Computed values

Calculations on a vanadium-on-zirconium substitution (13-fold site) in Zr3AgZn2 in P4/mmm (on 1 of 12 sublattice sites) with GGA-PBEsol (remark: doubtful) yield a net spin moment of the cell of 1.137 μB.
With GGA-PBEsol, we obtain for a neutral Si vacancy in YTiSi2O7 in C2 (33-atom cell) a net spin moment of the cell of 1 μB and a largest spin moment on one atom of 0.325 μB.